{"compound": "Ti4InSn", "space_group": "C2/m, #12", "method": "r2SCAN", "mean Bader charge (Ti) [e]": 0.58, "mean Bader charge (In) [e]": -1.09, "mean Bader charge (Sn) [e]": -1.24}
{"compound": "CrMnRuSi", "space_group": "F-43m", "method": "r2SCAN", "mean Bader charge (Cr) [e]": 0.57, "mean Bader charge (Mn) [e]": 0.55, "mean Bader charge (Ru) [e]": -0.99, "mean Bader charge (Si) [e]": -0.14}
{"compound": "La5Fe3Al2", "space_group": "I213", "method": "r2SCAN", "mean Bader charge (La) [e]": 0.91, "mean Bader charge (Fe) [e]": -1.55, "mean Bader charge (Al) [e]": 0.05}
{"compound": "Rb3CdMn2Cl9", "space_group": "P-3m1, #164", "method": "r2SCAN+U+rVV10", "mean Bader charge (Rb) [e]": 0.89, "mean Bader charge (Cd) [e]": 1.24, "mean Bader charge (Mn) [e]": 1.47, "mean Bader charge (Cl) [e]": -0.76}
{"compound": "BaRhSnGe", "space_group": "P4/nmm", "method": "r2SCAN", "mean Bader charge (Ba) [e]": 1.26, "mean Bader charge (Rh) [e]": -0.57, "mean Bader charge (Sn) [e]": -0.47, "mean Bader charge (Ge) [e]": -0.22}
{"compound": "Zr2Ni3", "space_group": "Cmce, #64", "method": "r2SCAN", "mean Bader charge (Zr) [e]": 1.44, "mean Bader charge (Ni) [e]": -0.96}
{"compound": "PdBiAs2", "space_group": "C2/m, #12", "method": "r2SCAN", "mean Bader charge (Pd) [e]": -0.33, "mean Bader charge (Bi) [e]": 0.58, "mean Bader charge (As) [e]": -0.12}
{"compound": "Fr2(OH)Br", "space_group": "P21/m, #11", "method": "r2SCAN+rVV10", "mean Bader charge (Fr) [e]": 0.84, "mean Bader charge (O) [e]": -1.34, "mean Bader charge (H) [e]": 0.49, "mean Bader charge (Br) [e]": -0.84}
{"compound": "Tl2HgF4", "space_group": "Cmmm, #65", "method": "r2SCAN", "mean Bader charge (Tl) [e]": 0.87, "mean Bader charge (Hg) [e]": 1.27, "mean Bader charge (F) [e]": -0.75}
{"compound": "C17H20N2O", "space_group": "P1", "method": "r2SCAN+rVV10", "mean Bader charge (C) [e]": 0.15, "mean Bader charge (H) [e]": 0.06, "mean Bader charge (O) [e]": -1.25, "mean Bader charge (N) [e]": -1.28}
{"compound": "C22H36CdN6O10S4", "space_group": "P-1, #2", "method": "r2SCAN+rVV10", "mean Bader charge (N) [e]": -0.55, "mean Bader charge (H) [e]": 0.07, "mean Bader charge (Cd) [e]": 1.13, "mean Bader charge (C) [e]": 0.35, "mean Bader charge (O) [e]": -0.80, "mean Bader charge (S) [e]": -0.03}
{"compound": "Sc6Ni13Ga4", "space_group": "Im-3m, #229", "method": "r2SCAN", "mean Bader charge (Sc) [e]": 1.55, "mean Bader charge (Ni) [e]": -0.69, "mean Bader charge (Ga) [e]": -0.09}
{"compound": "In2BP3O12", "space_group": "P63/m, #176", "method": "r2SCAN", "mean Bader charge (In) [e]": 2.14, "mean Bader charge (B) [e]": 2.45, "mean Bader charge (P) [e]": 3.90, "mean Bader charge (O) [e]": -1.54}
{"compound": "Mn6Co5Rh", "space_group": "Immm, #71", "method": "r2SCAN", "mean Bader charge (Mn) [e]": 0.53, "mean Bader charge (Co) [e]": -0.44, "mean Bader charge (Rh) [e]": -0.99}
{"compound": "Ca2NiGe", "space_group": "R3m, #160", "method": "r2SCAN+rVV10", "mean Bader charge (Ca) [e]": 1.04, "mean Bader charge (Ni) [e]": -0.90, "mean Bader charge (Ge) [e]": -1.18}
{"compound": "CaIn5S8", "space_group": "F-43m, #216", "method": "r2SCAN+rVV10", "mean Bader charge (Ca) [e]": 1.51, "mean Bader charge (In) [e]": 1.36, "mean Bader charge (S) [e]": -1.04}
{"compound": "Na3Hg2RhO6", "space_group": "C2/m, #12", "method": "r2SCAN", "mean Bader charge (Na) [e]": 0.87, "mean Bader charge (Hg) [e]": 0.94, "mean Bader charge (Rh) [e]": 1.78, "mean Bader charge (O) [e]": -1.05}
{"compound": "Bi2NiInO6", "space_group": "Pc", "method": "r2SCAN+U", "mean Bader charge (Bi) [e]": 2.03, "mean Bader charge (Ni) [e]": 1.35, "mean Bader charge (In) [e]": 1.93, "mean Bader charge (O) [e]": -1.22}
{"compound": "NbPdPt", "space_group": "Cmcm, #63", "method": "r2SCAN", "mean Bader charge (Nb) [e]": 1.36, "mean Bader charge (Pd) [e]": -0.43, "mean Bader charge (Pt) [e]": -0.93}
{"compound": "VGe2", "space_group": "I4/mcm, #140", "method": "r2SCAN", "mean Bader charge (V) [e]": 0.82, "mean Bader charge (Ge) [e]": -0.41}
{"compound": "Ce2O2Te", "space_group": "I4/mmm", "method": "r2SCAN", "mean Bader charge (Ce) [e]": 1.98, "mean Bader charge (O) [e]": -1.34, "mean Bader charge (Te) [e]": -1.30}
{"compound": "C24H28F10N2O6", "space_group": "P-1", "method": "r2SCAN+rVV10", "mean Bader charge (C) [e]": 0.56, "mean Bader charge (H) [e]": 0.09, "mean Bader charge (O) [e]": -1.13, "mean Bader charge (N) [e]": -1.23, "mean Bader charge (F) [e]": -0.68}
{"compound": "V12Co3Ni", "space_group": "Pmmm, #47", "method": "r2SCAN", "mean Bader charge (V) [e]": 0.53, "mean Bader charge (Co) [e]": -1.62, "mean Bader charge (Ni) [e]": -1.53}
{"compound": "Na6NpO6", "space_group": "R-3, #148", "method": "r2SCAN+U", "mean Bader charge (Na) [e]": 0.86, "mean Bader charge (Np) [e]": 2.73, "mean Bader charge (O) [e]": -1.31}